Calculated properties

Formula	Symmetry	Case	Functional	Result
c-BP	-	substitutional Sb impurity at the B site (SbB), defect charge of +2	r2SCAN meta-GGA	diagonal element of the isotropic on-site force-constant matrix of Sb 24.0 eV/Å²
InAs	-	substitutional Sb impurity at the In site (SbIn), defect charge of +2	HSE06 hybrid DFT	diagonal element of the isotropic on-site force-constant matrix of Sb 10.7 eV/Å²
zinc-blende GaSb	F-43m	-	HSE06 hybrid DFT	diagonal element of the isotropic on-site force-constant matrix of Sb 10.0 eV/Å²
InN	-	substitutional Sb impurity at the In site (SbIn), defect charge of +2	r2SCAN meta-GGA	Sb self-force constant along the softest principal axis 25.7 eV/Å²; on-site IFC of Sb (intermediate axis) 26.8 eV/Å²; maximum principal value of the onsite force-constant tensor Φ_ii of the antimony atom 26.8 eV/Å²